Simulation summary

Q: What does DFT (r2SCAN) give for CuRuSr2Zn6 [C2/m]?
A: The mean interatomic distance between strontium and its 22 nearest neighbouring atoms is 3.676 Å.